First-principles data

Within Boltzmann equation in r2SCAN, chalcopyrite MgGeAs2 is found to have a share of the lattice thermal conductivity that is tunnelling between modes at 300 K by the Boltzmann equation in r2SCAN of 1.00 %, a ratio of the best direction's lattice thermal conductivity to the worst's at 300 K by the Boltzmann equation in r2SCAN of 1.12, a lattice thermal conductivity in its worst direction at 300 K by the Boltzmann equation in r2SCAN of 15.24 W/(m K), a mean width of the phonons, as a share of their frequency, in r2SCAN at 300 K of 0.6 % and a mean lattice thermal conductivity in r2SCAN at 300 K of 15.85 W/(m K).
SrCa2O3 [P-3m1] was studied in HSE06 hybrid DFT, where its calculated least direct gap equals 5.31 eV and its calculated band gap with spin-orbit coupling equals 4.99 eV.
antiperovskite Li3OBr [Pm-3m] was studied in HSE06 hybrid DFT, where its calculated band gap equals 5.88 eV.
Within r2SCAN meta-GGA, tetragonal titanium tin oxide (TiSn2O6) [P4_2/mnm, tetragonal] is found to have a bulk modulus of 217 GPa.
The (110) surface of Ti5InAl4 [P4/mmm] was studied in r2SCAN meta-GGA, where its work function equals 4.13 eV.
Within r2SCAN meta-GGA, Na6Tl3In [P21/m] is found to have a magnetic moment of 0.00 μB/atom.
Cu2SiTe2S [Imm2] was studied in r2SCAN meta-GGA, where its volume equals 22.8 Å³/atom.
Within r2SCAN meta-GGA, orthorhombic ZnGeN2 [Pna2_1, orthorhombic] is found to have a lattice thermal conductivity in its best direction at 300 K by the Boltzmann equation in r2SCAN of 66.16 W/(m K).
Within r2SCAN meta-GGA, tetragonal strontium iron aluminum oxide (Sr2FeAlO6) [P4/mmm, tetragonal] is found to have a formation energy of -2.62 eV/atom.
rhombohedral Sc2GeTe4 [R-3m, rhombohedral] was studied in r2SCAN+rVV10 with the gap of HSE06, with independent particles, where its film's extinction coefficient k at 633 nm equals 0.72 and its film's refractive index n at 633 nm equals 4.70.
Within r2SCAN meta-GGA, TlSb [P63mc] is found to have a magnetic moment of 0.00 μB/atom.
Within r2SCAN with spin-orbit coupling, monoclinic Zn3TeSe2 [Cc, monoclinic] is found to have a linear coefficient of the conduction edge's spin splitting in r2SCAN of 0.02 eV Å, a share of Rashba's pattern in the conduction edge's spins in r2SCAN of 0.00 % and a valley splitting of the valence edge in r2SCAN of 0.000 meV.